First-principles data

Formula; Symmetry; Case; Functional; Remark; Mean electron mass [m_e]
triclinic hafnium titanium tin sulfide HfTiSnS6; #1; -; r2SCAN+D3(BJ); -; 0.70
monoclinic tin platinum oxide SnPtO4; #12; ultrathin sheet, 1-layer-thick film; OFR2; -; 0.64
monoclinic Ag1 Cd2 Cu3 Si2 Te8; #5; -; HLE16; -; 0.15
cubic Al1 Cs1 H6 K1 Li1; #216; -; AM05; -; 0.46
monoclinic ordered WS1.5Te0.5; #12; ultrathin sheet, 4 layers thick; HISS; -; 0.49
trigonal rubidium potassium niobium oxide Rb2KNb3O9; #156; -; r2SCAN; -; 1.09
InGaAlP3; Cc; -; r2SCAN; doubtful; 0.37
orthorhombic Bi2 S3 Sb2 Se3; #26; ultrathin sheet, 2 layers thick; r2SCAN+D3(BJ)+SOC; -; 0.38
ZnCdSi2As4; C2; -; r2SCAN; -; 0.10
Sr2CdPAs; Cmc21; -; LDA; -; 0.10
monoclinic C4 Cu4 N4 S3 Se1; #8; -; r2SCAN; doubtful; 0.81
monoclinic magnesium cadmium zinc oxide Mg2CdZn5O8; #6; -; r2SCAN; -; 0.22
BeCu2SnS4; C2; -; MS2; -; 0.19
monoclinic barium strontium bismuth oxide BaSrBi4O8; #8; -; LDA; -; 0.45
HgZn4Te5; R3m; -; PBEsol; -; 0.05
rhombohedral aluminum tin bromide Al2SnBr6; #146; -; r2SCAN+D3(BJ); -; 1.75